Compound & Space group & System & Method & Remark & Result \\
\hline
(100)-oriented ScTiN surface & No. 62 & 10.6 Å thick layer & MS-PBEl & doubtful: the cells may differ in a second way, such as a distortion that only some of them made, so their differences needn't come from the stated change & E$_{vac}$ − E$_{F}$ 3.2 eV \\
Cd2HgZn3Se6 & P3m1 & - & PET-OMat-S (machine-learned potential) & - & formation enthalpy -0.6 eV atom⁻¹ \\
(10-10)-oriented Sc$_{3}$Pt$_{2}$ surface & No. 164 & 15.7 Å thick layer & PBEsol+SOC & - & calculated E$_{g}$ 0.0 eV \\
ordered Ge$_{2.5}$Si$_{4.5}$C & No. 8 & lead incorporated on the silicon sublattice (PbSi) (site 6 of 9), 1-in-27 replacement & DFT-PBEsol & - & ΔE$_{sub}$ 1.6 eV \\